Relaxed structures from a DFT study of these cases:
- the Mn-Ti pair (Mn on Al's site and Ti on Al's site) in Al (Fm-3m); 108-site supercell
- Mn on Al's site in Al (Fm-3m); 108-site supercell
- Ti on Al's site in Al (Fm-3m); 108-site supercell

They can include metastable forms, forms that only their symmetry keeps from distorting, and reference structures, such as a clean host or a free molecule. Many lattices were held, and may come from another functional. Learned potentials proposed many of the starting structures, and made any amorphous part.

A supercell with Mn in place of Al and Ti in place of Al (106 Al, 1 Mn and 1 Ti atoms, net moment 2.8 μB), relaxed in r2SCAN:
108
Lattice="0 0 11.9621 11.9621 0 0 0 11.9621 0" pbc="T T T"
Al 3.977 0.004 0
Al 11.96 0.018 0
Al 2.001 1.996 0
Al 6.011 1.96 0
Ti 9.98 2.005 0
Al 3.994 3.984 0
Al 7.993 3.985 0
Al 11.954 3.979 0
Al 1.994 5.982 0
Al 5.981 5.976 0
Al 9.971 5.988 0
Al 3.986 7.974 0
Al 7.978 7.965 0
Al 11.958 7.981 0
Al 1.989 9.969 0
Al 5.999 9.986 0
Al 9.934 9.998 0
Mn 7.936 11.924 0
Al 9.93 0.016 1.944
Al 7.991 1.955 1.944
Al 1.988 0.009 1.987
Al 4.001 1.985 1.983
Al 11.947 1.991 1.982
Al 1.993 3.98 1.989
Al 5.995 3.968 1.98
Al 9.965 3.973 1.982
Al 3.986 5.983 1.999
Al 7.984 5.975 1.987
Al 11.955 5.98 1.989
Al 1.996 7.973 1.999
Al 5.987 7.979 1.99
Al 9.96 7.988 1.983
Al 3.992 9.974 1.99
Al 7.973 9.992 1.968
Al 11.943 9.982 1.98
Al 6.005 11.961 1.968
Al 7.981 0.007 3.998
Al 11.949 0.009 3.983
Al 1.996 1.997 3.987
Al 5.994 1.983 3.978
Al 9.961 1.986 3.987
Al 3.991 3.985 3.987
Al 7.984 3.975 3.983
Al 11.955 3.98 3.987
Al 1.994 5.982 3.989
Al 5.98 5.981 3.99
Al 9.971 5.983 3.987
Al 3.99 7.977 3.989
Al 7.973 7.974 3.989
Al 11.959 7.978 3.987
Al 1.994 9.968 3.99
Al 5.983 9.97 3.988
Al 9.958 9.981 3.978
Al 3.987 11.96 3.989
Al 1.994 0 5.981
Al 9.968 0.004 5.981
Al 3.99 1.996 5.981
Al 7.979 1.993 5.981
Al 11.961 1.999 5.981
Al 2.001 3.99 5.981
Al 5.979 3.988 5.981
Al 9.974 3.986 5.981
Al 0.003 5.988 5.981
Al 3.988 5.984 5.981
Al 7.975 5.981 5.981
Al 1.997 7.976 5.981
Al 5.976 7.97 5.981
Al 9.97 7.977 5.981
Al 0.001 9.966 5.981
Al 3.983 9.964 5.981
Al 7.971 9.967 5.981
Al 5.979 11.959 5.981
Al 7.981 0.007 7.964
Al 11.949 0.009 7.98
Al 1.996 1.997 7.975
Al 5.994 1.983 7.984
Al 9.961 1.986 7.975
Al 3.991 3.985 7.975
Al 7.984 3.975 7.98
Al 11.955 3.98 7.976
Al 1.994 5.982 7.973
Al 5.98 5.981 7.972
Al 9.971 5.983 7.975
Al 3.99 7.977 7.973
Al 7.973 7.974 7.973
Al 11.959 7.978 7.975
Al 1.994 9.968 7.972
Al 5.983 9.97 7.974
Al 9.958 9.981 7.984
Al 3.987 11.96 7.973
Al 1.988 0.009 9.975
Al 9.93 0.016 10.018
Al 4.001 1.985 9.979
Al 7.991 1.955 10.018
Al 11.947 1.991 9.98
Al 1.993 3.98 9.973
Al 5.995 3.968 9.982
Al 9.965 3.973 9.98
Al 3.986 5.983 9.963
Al 7.984 5.975 9.975
Al 11.955 5.98 9.973
Al 1.996 7.973 9.963
Al 5.987 7.979 9.973
Al 9.96 7.988 9.979
Al 3.992 9.974 9.973
Al 7.973 9.992 9.994
Al 11.943 9.982 9.982
Al 6.005 11.961 9.994

A supercell with Mn in place of Al and Ti in place of Al (106 Al, 1 Mn and 1 Ti atoms, net moment 3 μB), relaxed in r2SCAN:
108
Lattice="0 0 11.9621 11.9621 0 0 0 11.9621 0" pbc="T T T"
Al 0.019 0.001 0
Al 3.968 0.001 0
Al 1.994 1.997 0
Al 6.012 1.952 0
Al 9.937 1.952 0
Al 3.99 3.987 0
Al 7.975 3.986 0
Al 11.959 3.987 0
Al 1.994 5.981 0
Al 5.999 6.002 0
Al 9.951 6.002 0
Al 0.013 7.974 0
Al 3.974 7.974 0
Ti 7.975 8 0
Al 1.994 9.965 0
Al 5.996 9.983 0
Al 9.953 9.983 0
Mn 7.975 11.921 0
Al 1.994 0.004 1.998
Al 3.994 1.986 1.986
Al 7.975 1.952 1.962
Al 11.956 1.986 1.986
Al 1.994 3.987 2.001
Al 5.999 3.982 1.976
Al 9.951 3.982 1.976
Al 3.991 5.99 1.988
Al 7.975 6.002 1.976
Al 11.959 5.99 1.988
Al 1.994 7.972 1.995
Al 5.996 7.986 1.979
Al 9.953 7.986 1.979
Al 3.992 9.969 1.98
Al 7.975 9.983 1.979
Al 11.957 9.969 1.98
Al 6.01 11.957 1.965
Al 9.939 11.957 1.965
Al 0.003 0.002 3.99
Al 3.984 0.002 3.99
Al 7.975 0.001 4.006
Al 1.994 1.999 3.991
Al 5.988 1.986 3.981
Al 9.961 1.986 3.981
Al -0.001 3.986 3.986
Al 3.989 3.986 3.986
Al 7.975 3.987 3.984
Al 1.994 5.978 3.99
Al 5.987 5.99 3.984
Al 9.962 5.99 3.984
Al -0.001 7.976 3.987
Al 3.988 7.976 3.987
Al 7.975 7.974 4
Al 1.994 9.967 3.993
Al 5.994 9.969 3.982
Al 9.955 9.969 3.982
Al 1.994 0.001 5.981
Al 5.977 0.004 5.981
Al 9.972 0.004 5.981
Al 0.003 1.999 5.981
Al 3.984 1.999 5.981
Al 7.975 1.997 5.981
Al 1.994 3.986 5.981
Al 5.974 3.987 5.981
Al 9.975 3.987 5.981
Al 0.003 5.978 5.981
Al 3.985 5.978 5.981
Al 7.975 5.981 5.981
Al 1.994 7.974 5.981
Al 5.98 7.972 5.981
Al 9.97 7.972 5.981
Al 0.006 9.967 5.981
Al 3.981 9.967 5.981
Al 7.975 9.965 5.981
Al 0.003 0.002 7.972
Al 3.984 0.002 7.972
Al 7.975 0.001 7.956
Al 1.994 1.999 7.972
Al 5.988 1.986 7.981
Al 9.961 1.986 7.981
Al -0.001 3.986 7.976
Al 3.989 3.986 7.976
Al 7.975 3.987 7.978
Al 1.994 5.978 7.972
Al 5.987 5.99 7.978
Al 9.962 5.99 7.978
Al -0.001 7.976 7.976
Al 3.988 7.976 7.976
Al 7.975 7.974 7.962
Al 1.994 9.967 7.969
Al 5.994 9.969 7.98
Al 9.955 9.969 7.98
Al 1.994 0.004 9.965
Al 3.994 1.986 9.976
Al 7.975 1.952 10
Al 11.956 1.986 9.976
Al 1.994 3.987 9.962
Al 5.999 3.982 9.986
Al 9.951 3.982 9.986
Al 3.991 5.99 9.975
Al 7.975 6.002 9.986
Al 11.959 5.99 9.975
Al 1.994 7.972 9.967
Al 5.996 7.986 9.984
Al 9.953 7.986 9.984
Al 3.992 9.969 9.982
Al 7.975 9.983 9.983
Al 11.957 9.969 9.982
Al 6.01 11.957 9.997
Al 9.939 11.957 9.997

A supercell with Mn in place of Al and Ti in place of Al (106 Al, 1 Mn and 1 Ti atoms, net moment 2.6 μB), relaxed in r2SCAN:
108
Lattice="0 0 11.9621 11.9621 0 0 0 11.9621 0" pbc="T T T"
Al 6.013 1.959 -0.001
Al 5.981 5.981 0.004
Al 3.989 7.975 0.002
Al 7.973 7.958 0.003
Al 6.008 9.996 0.005
Mn 7.961 11.953 0.01
Al 1.983 0.008 1.988
Al 9.943 0.006 1.956
Al 3.995 1.985 1.983
Al 7.978 1.955 1.956
Al 11.953 1.985 1.989
Al 1.984 3.98 1.992
Al 5.991 3.978 1.986
Al 9.968 3.967 1.979
Al 0 5.979 1.995
Al 3.987 5.981 1.999
Al 7.973 5.979 1.996
Al 1.995 7.973 2
Al 5.988 7.982 1.989
Al 9.957 7.983 1.987
Al 3.997 9.976 1.986
Al 7.972 9.992 1.97
Al 11.953 9.98 1.982
Al 6.008 11.957 1.966
Al 11.96 0.005 3.983
Al 1.99 1.999 3.987
Al 5.992 1.983 3.978
Al 9.963 1.982 3.976
Al 3.991 3.987 3.986
Al 7.974 3.986 3.984
Al 11.961 3.983 3.982
Al 1.997 5.984 3.988
Al 5.976 5.983 3.99
Al 9.97 5.983 3.989
Al 3.993 7.977 3.985
Al 7.972 7.973 3.989
Al 11.96 7.977 3.985
Al 1.995 9.962 3.989
Al 5.988 9.973 3.98
Al 9.957 9.975 3.979
Al 3.989 11.96 3.987
Al 7.973 11.959 4.004
Al 1.984 0.01 5.984
Al 9.976 0.011 5.987
Al 0.001 1.999 5.971
Al 3.987 1.997 5.98
Al 7.975 1.992 5.984
Al 1.986 3.982 5.983
Al 5.977 3.991 5.979
Al 9.98 3.981 5.982
Al 0.002 5.983 5.979
Al 3.985 5.982 5.98
Al 7.974 5.981 5.981
Al 1.997 7.974 5.978
Al 5.976 7.973 5.979
Al 9.97 7.973 5.979
Al 0 9.967 5.983
Al 3.987 9.964 5.981
Al 7.973 9.966 5.983
Al 5.981 11.959 5.981
Al 3.986 0.008 7.985
Al 7.978 0.008 7.972
Al 11.959 0.018 7.99
Al 1.984 1.999 7.985
Al 5.991 1.984 7.989
Al 9.975 1.986 7.998
Al 3.986 3.978 7.984
Al 7.979 3.976 7.986
Al 11.96 3.979 7.983
Al 1.986 5.979 7.98
Al 5.977 5.983 7.971
Al 9.98 5.98 7.982
Al 3.991 7.977 7.975
Al 7.974 7.978 7.976
Al 11.961 7.98 7.979
Al 1.984 9.97 7.982
Al 5.991 9.976 7.984
Al 9.968 9.984 7.995
Al 1.98 0.017 9.968
Al 6.013 0.001 10.004
Al 9.953 0.021 10.007
Ti 0.005 2 9.962
Al 4.008 1.985 9.977
Al 7.966 1.958 10.005
Al 1.984 3.977 9.963
Al 5.991 3.973 9.978
Al 9.975 3.964 9.976
Al 0.001 5.991 9.963
Al 3.987 5.982 9.965
Al 7.975 5.979 9.97
Al 1.99 7.975 9.963
Al 5.992 7.984 9.979
Al 9.963 7.986 9.98
Al 3.995 9.979 9.978
Al 7.978 10.006 10.007
Al 11.953 9.973 9.977
Al 0.014 0.018 11.945
Al 1.98 1.994 11.945
Al 9.953 1.956 11.941
Al 11.959 3.972 11.944
Al 3.966 0.008 11.954
Al 3.986 3.977 11.954
Al 7.978 3.99 11.954
Al 1.984 5.978 11.952
Al 9.976 5.976 11.951
Al 11.96 7.979 11.957
Al 1.983 9.974 11.954
Al 9.943 10.006 11.956
